Computed values

[r2SCAN+rVV10] fluorinated monoclinic HfO2(001), with 7.6 bridging F per nm², F atom (bonded to B) of intact adsorbed BF3, coverage 0.95 per nm² (remark: one of several forms of this termination; the surface is metastable, as it has a lower form): bond length F-B = 1.33 Å, height above the adsorbate-free surface's top heavy atom = 2.2 Å